Calculated properties

Formula  Symmetry  Case  Method  Result  experimental value
Sc3BPb  Pm-3m  -  WC  mean density of states in a window of roughly ±0.2 eV centred on EF 0.275 states/eV per atom  -
4H-GeC  -  +2% isotropic strain within the (0001) plane  r2SCAN meta-GGA  volume per atom 12.4 A^3/atom  -
In3Ga2BN6  #156  external pressure of 2.5 GPa  GFN1-xTB (tight binding)  volume per atom 13.3 A^3/atom  -
ordered Al0.25Ga0.75N  #8  [001]–[010] shear strain: +4.5%  PBE0@PBE  computed E_gap 4.44 eV  Al0.25Ga0.75N (alloy): optical gap = 4.2 eV (film, nanostructure, 10 K, approximate absorption edge, waveguide layer in GaN quantum dot heterostructure, photoluminescence excitation)